Calculated properties

Q: What does DFT-r2SCAN give for H<sub>i</sub> in gamma-BeCu?
A: The binding energy of a single interstitial H atom is -0.98 eV, the V(host + one H atom) − V(host) is 3.3 Å3 and the M<sub>tot</sub>(host cell + one H atom) − M<sub>tot</sub>(host cell) is 0.00 Bohr magnetons.

Q: What does DFT-r2SCAN give for Sn<sub>2</sub>TiO<sub>4</sub> (space group #135)?
A: The volume per atom is 15.4 Å^3/atom.

Task: estimate the DFT-r2SCAN result for TaCa<sub>2</sub>SbO<sub>7</sub> (space group #74).
Answer: formation energy from the elements -2.83 eV per atom

Task: estimate the DFT-r2SCAN result for the (001) surface plane of CrWTa<sub>5</sub>C<sub>5</sub> (space group #65).
Answer: surface energy 1.90 J/m²

Task: estimate the DFT-r2SCAN result for Sc2Zr7O2N8 (space group R-3m).
Answer: volume per atom 12.0 Å^3/atom

Q: What does r2SCAN+D4 give for Bi<sub>3</sub>O<sub>2</sub>S<sub>2</sub>I (space group #107)?
A: The volume per atom is 23.0 Å^3/atom.

Task: estimate the DFT-r2SCAN result for MnBe<sub>2</sub>N<sub>2</sub> (space group #164).
Answer: formation energy from the elements -0.87 eV per atom

Task: estimate the DFT-r2SCAN result for AuW<sub>2</sub>Ti (space group #129) (remark: the magnetic order is undecided).
Answer: magnetic moment 0.18 Bohr magnetons per atom

Q: What does DFT-r2SCAN give for Ga<sub>3</sub>Mo<sub>2</sub>Li (space group #213)?
A: The bulk modulus B<sub>0</sub> is 160 GPa.

Task: estimate the DFT-r2SCAN result for Ti<sub>3</sub>Zr<sub>3</sub>Sr<sub>4</sub>O<sub>16</sub> (space group #5).
Answer: density ρ 5.04 g/cm^3, E<sub>hull</sub> (compound itself excluded from the hull) 47 meV atom⁻¹ and crystal binding energy relative to isolated atoms 6.72 eV per atom

Task: estimate the DFT-PBEsol result for Be<sub>2</sub>Mo (space group #227).
Answer: electrical resistivity of a square nanowire 8 nm wide at 300 K 41.0 uOhm cm

Task: estimate the DFT-r2SCAN result for Na<sub>3</sub>B<sub>3</sub>Te<sub>2</sub>O<sub>12</sub> (space group #230).
Answer: magnetic moment 0.00 Bohr magnetons per atom